Computed values

MN15-L gives BiSbTe3 (space group P21/m) a calculated direct band gap of 0.839 eV.

DFT-PBEsol gives LaAgCdSb2 (space group P3m1) (remark: without LO-TO splitting) a highest Γ-point phonon frequency of 149 cm-1.